First-principles data

Task: estimate the r2SCAN molecular dynamics result for one impact of a neutral 35 eV Ar atom on rearranged form of amorphous Si3N4 with F and NH (incident along the normal, aimed at a point 0.1 Å from the middle of the widest gap between the top atoms, on a line that passes 0.24 Å from H 1.7 Å below the top and 0.37 Å from N 2.5 Å below the top, slab at 0 K) (remark: one trajectory, not a mean; a learned potential made the glass).
Answer: closest-approach distance r_min of the projectile to any fluorine atom 2.50 Å, closest-approach distance r_min of the projectile to any hydrogen atom 1.44 Å, closest-approach distance r_min of the projectile to any nitrogen atom 1.69 Å, closest-approach distance r_min of the projectile to any silicon atom 2.25 Å, energy of the most energetic Si recoil in the target 1.10 eV and energy of the most energetic N recoil in the target 12.39 eV